[r²SCAN] isolated Ru atom dissolved in a-SiOₓ of composition x = 1.5, in the -1 charge state, mean over the most stable site of each cell (remark: this method missed its lab check; the glass is a bond-switching model): separation of the ruthenium atom from its closest neighbor = 2.13 Å
[r²SCAN] an extra Ru atom in amorphous TiO2, charge 0, mean over cells' lowest sites (remark: this method missed its lab check; a learned potential made the glass): separation of the ruthenium atom from its closest neighbor = 1.99 Å
[r²SCAN] excess Ru atom in non-crystalline Al2SiO5, in the +1 charge state, mean over the most stable site of each cell (remark: this method missed its lab check; a learned potential made the glass): separation of the ruthenium atom from its closest neighbor = 2.19 Å
[r²SCAN] excess Ru atom in non-crystalline ZrO2, in the +3 charge state, mean over the most stable site of each cell (remark: this method missed its lab check; a learned potential made the glass): separation of the ruthenium atom from its closest neighbor = 1.98 Å
[PBEsol] wolfram (Im-3m, #229), Ru_W at the 1/2⟨111⟩ edge dislocation, b = 1/2⟨111⟩, line direction ⟨112⟩, slip plane (110), defect spacing of 7.7 Å along the line: nearest-neighbor distance of Ru in the bulk = 2.74 Å, Lowdin charge of Ru, bulk = 0.19 e